DFT results

SiCl2I* -> SiClI* + Cl* on PtSi(011) with Si termination, in the b < a < c setting was studied in rev-vdW-DF2, where its r(Cl···Si) of the scissile bond in the transition structure equals 2.63 Å, its rigid-slab imaginary frequency at the first-order saddle point, given as a positive number equals 61 1/cm, its net Bader charge of the adsorbate at the transition state equals -0.28 e and its zero-point energy contribution to the forward activation barrier equals -0.02 eV.